First-principles data

compound, case, theory, remark, result
Re3W in contact with Al2O3, -, r²SCAN, a learned potential made the glass; this method failed a lab check: effective work function on HfO₂, effective work function 4.148 eV
Ni3Mn in contact with HfSiO4, -, r²SCAN, a learned potential made the glass; this method failed a lab check: effective work function on HfO₂, effective work function 4.624 eV
"Zr5Si3 on a Si(111) substrate, with interfacial As", -, r2SCAN with HSE06 band edges, this method failed its lab check, Schottky barrier height for electrons 0.43 eV; Schottky barrier height for holes 0.68 eV
P63/mmc V2AlC(0001) on Pnnm RuSb2(010), -, r2SCAN+rVV10, -, smallest cross-interface atomic separation 2.46 Å; interface dipole 0.21 eV
Sb3W in contact with ZrO2, -, r²SCAN, a learned potential made the glass; this method failed a lab check: effective work function on HfO₂, effective work function 4.641 eV
tetragonal NbIr(110)/orthorhombic BaPdS2(110), -, r2SCAN+rVV10 with HSE06 band edges, this method failed a lab check: a barrier's change between two metals on one substrate, Schottky barrier height for electrons -0.09 eV; Schottky barrier height for holes 1.30 eV
orthorhombic K2SO4(001) on a tetragonal Zr3GeO8(101) substrate, -, r2SCAN+rVV10 with HSE06 band edges, -, valence band offset ΔEv (positive if lower in the substrate) -0.90 eV; conduction band offset ΔEc (positive if lower in the substrate) 0.97 eV
P63/mmc Ho(0001) on Fm-3m YB12(111), -, r2SCAN+rVV10, -, ideal work of separation 4.58 J/m2; smallest cross-interface atomic separation 2.35 Å; CPD -1.73 eV
NbCr2 on a 4H-SiC(0001) substrate, -, r²SCAN, -, interfacial energy σ 1.85 J/m2
amorphous Y0.8Zr0.2O1.16N0.29 on 4H-SiC, -, r2SCAN with hybrid band edges, a learned potential made the glass; this method failed a lab check: barrier for electrons, electron injection barrier -0.261 eV
monolayer MoTe2 on Tl(10-10), -, r2SCAN+rVV10, -, work of adhesion W_adh for rigid separation 0.414 J/m2; interlayer spacing at the contact 3.168 Å; contact work function 3.665 eV; sheet-induced vacuum level shift 0.383 eV
substitutional S on Ge or Si sites at the Si0.75Ge0.25/Si(001) interface, 1.69·10¹⁴ at./cm², r²SCAN, the alloy is an ordered stand-in, "ΔE vs. main interface site (Si site, Si interior) 0.06 eV; energy for Si-site substitution in the sixth atomic plane of Si with respect to the main interfacial site 0.06 eV; E_rel (substitutional, Si atomic layer 3, main interface site = 0) 0.05 eV; solute energy relative to the main interface site (Si site, second atomic layer on the Si side) 0.05 eV; site energy w.r.t. the main interface site (substitutional, 1st Si atomic layer) 0.11 eV; total energy with the impurity replacing Si in the first atomic layer of Si0.75Ge0.25 minus that with it at the main interface site 0.05 eV"
orthorhombic PbZrO3(011) on a trigonal CaMg2As2(0001) substrate, -, r2SCAN+rVV10 with HSE06 band edges, -, valence band offset ΔEv (positive if lower in the substrate) -2.13 eV; conduction band offset ΔEc (positive if lower in the substrate) -0.44 eV
cubic CdSe(110) grown on orthorhombic GeS(100), -, r2SCAN+rVV10, -, ideal work of separation 0.28 J/m2; smallest cross-interface atomic separation 3.24 Å; interface dipole 0.16 eV
1L-PtSeS/1L-PbFI, -, r2SCAN+rVV10 with HSE06 band edges, -, conduction band offset ΔEc (positive if lower in the bottom layer) -0.367 eV
Pmc21 AlInN2(010) [wurtzite (10-10)] on R-3m NaInS2(10-14), -, r2SCAN+rVV10 with HSE06 band edges, -, valence band offset ΔEv (positive if lower in the substrate) 0.32 eV; conduction band offset ΔEc (positive if lower in the substrate) 0.03 eV